Calculated properties

antimony sulfide (Sb2S3) (space group #12), As(S) (3-fold site), 1 in 18
functional: r2SCAN+D3(BJ)
substitution energy E_sub: 1.46 eV

TiNb3Al2C2 (space group P3m1), Ge substituting for Al (next to 6 Al, 3 Nb and 3 Ti), 1 in 8
functional: DFT-PBEsol
substitution energy E_sub: -0.33 eV

WSSe (space group #164), As(S), under +1.5% of biaxial strain in the (0001) plane (on the ordered crystal's own axes), 1 in 8
functional: rev-vdW-DF2
substitution energy E_sub: 2.19 eV

rock salt calcium selenide (space group #225), Te(Se), 1 in 16
functional: LAK
remark: doubtful: it includes the strain energy of another functional's geometry
substitution energy E_sub: 1.23 eV

AlAsN2O (space group Cc), Cd substituting for Al, 1 in 6
functional: DFT-PBEsol
substitution energy E_sub: 6.06 eV

ordered In0.4Ga0.4Al0.2As (space group #8), Hg(In) (site 1 of 2), 1 in 6
functional: DFT (LDA)
remark: doubtful: it includes the strain energy of another functional's geometry
substitution energy E_sub: 0.98 eV

TiMoSi4 (space group #22), W(Mo), 1 in 6
functional: DFT (LDA)
remark: doubtful: it includes the strain energy of another functional's geometry
substitution energy E_sub: 0.45 eV

ordered Ga0.75Al0.25Sb (space group #156), Se(Sb) (site 1 of 4), 1 in 16
functional: DFT-PBEsol
remark: doubtful: it includes the strain energy of another functional's geometry
substitution energy E_sub: -0.09 eV

ordered MoS0.75Te1.25 (space group #6), Br(S) (site 1 of 3), 1 in 6
functional: r2SCAN+rVV10
remark: doubtful: it includes the strain energy of another functional's geometry
substitution energy E_sub: 1.42 eV

ordered W0.5Mo0.5Te2 (space group #11), Bi(Te) (site 3 of 4), 1 in 16
functional: SevenNet-l3i5 (machine-learned potential)
remark: doubtful: it includes the strain energy of another functional's geometry
substitution energy E_sub: 1.23 eV

ordered AlSb0.5As0.5 (space group #115), Te(As), 1 in 8
functional: DFT (LDA)
substitution energy E_sub: 0.94 eV

CdZn2O3 (space group P3m1), Fe substituting for Zn (site 3 of 4), 1 in 12
functional: DFT-PBE
substitution energy E_sub: 0.65 eV